DFT results

PBEsol run on Hf₂Zr₂Te₄Se₃S, atomically thin sheet (remark: doubtful: it includes the strain energy of another functional's geometry) finished: mixing energy relative to isostructural Hf₂Zr₂Se₃S₅ and Hf₂Zr₂Te₅Se₃ sheets = 4.266 meV per atom